Computed values

crystal	space group	system	theory	result
HfZrCN	R3m	-	DFT (r2SCAN)	ρ$_{ph}$(300 K) along the most conductive axis 11.64 uOhm cm
ScZr$_2$N$_2$	Immm	-	DFT (r2SCAN)	ρ$_{ph}$(300 K) along the most conductive axis 29.86 uOhm cm
ordered Zr$_{0.25}$Ti$_{0.75}$N	Cmmm	-	DFT (r2SCAN)	ρ$_{ph}$(300 K) along the most conductive axis 20.75 uOhm cm
Cs3Cd7	Cmmm	-	DFT (PBEsol)	ρ$_{ph}$(300 K) along the most conductive axis 137.78 uOhm cm; maximum-to-minimum directional resistivity ratio 1.46; Ziman resistivity ρ$_e$-ph at T = 77 K 39.81 uOhm cm; phonon-limited temperature coefficient of resistivity α (300 K) 0.336 % per K; electron mean free time in the Drude model at 300 K 4.1 fs; PBEsol plasma energy 2.69 eV
aluminum diboride	P6/mmm	-	DFT (PBEsol)	ρ$_{ph}$(300 K) along the most conductive axis 3.29 uOhm cm; maximum-to-minimum directional resistivity ratio 1.16; Ziman resistivity ρ$_e$-ph at T = 77 K 0.10 uOhm cm; phonon-limited temperature coefficient of resistivity α (300 K) 0.553 % per K; electron mean free time in the Drude model at 300 K 16.5 fs; PBEsol plasma energy 9.06 eV
Y3Mg2Ru	Cmmm	-	DFT (r2SCAN)	ρ$_{ph}$(300 K) along the most conductive axis 28.89 uOhm cm
Li$_3$Pd$_4$	I4/mmm	spin-orbit: if heavy	DFT (r2SCAN)	ρ$_{ph}$(300 K) along the most conductive axis 4.22 uOhm cm; maximum-to-minimum directional resistivity ratio 2.60; r2SCAN Ziman electron-phonon resistivity at 77 K, SOC-corrected where applicable 0.99 uOhm cm; (1/ρ)(dρ/dT) of the phonon-limited resistivity at 300 K in r2SCAN with any SOC correction 0.360 % per K; Drude momentum relaxation time of electrons at 300 K in r2SCAN, with any spin-orbit coupling correction included 27.4 fs; plasma frequency ω$_p$ (r²SCAN, with any spin-orbit correction) 5.81 eV
BaSrZn	P4/nmm	-	DFT (r2SCAN)	ρ$_{ph}$(300 K) along the most conductive axis 36.32 uOhm cm